Calculated properties

LDA run on ordered AlP0.4Sb0.6 (I-4m2) finished: conduction-band effective mass = 0.18 m₀
r²SCAN run on ScSbTe3(010) surface (Pnma), t_film = 6.3 Å finished: calculated E_g = 0.6 eV
HSE12 run on SrPSe3(110) surface (P21/c), t_film = 9.2 Å (remark: doubtful: it includes the strain energy of another functional's geometry) finished: surface energy σ = 0.5 J/m^2
HSE run on ordered Ba0.75Sr0.25Mg2 (R3m), neutral missing Sr atom, 48-atom supercell finished: D(E) averaged from about 0.4 eV below to about 0.4 eV above E_F = 0.765 states/eV per atom
PET-OMAD-S (machine-learned potential) run on Y5GeTe4 (I4/m) finished: enthalpy of formation = -1.4 eV per atom
r²SCAN run on η2-AlCu, Hg on the Al site (next to 3 Al and 8 Cu), with 5% mercury finished: D(E) averaged from about 0.4 eV below to about 0.4 eV above E_F = 0.210 states/eV per atom
PET-OMAD-S (machine-learned potential) run on InRhCu10 (Cm) finished: mean atomic volume = 12 Å^3/atom
r²SCAN run on CrB-type YSi (Cmcm), (001) surface, 5.7 Å film finished: E_vac − E_F = 3.1 eV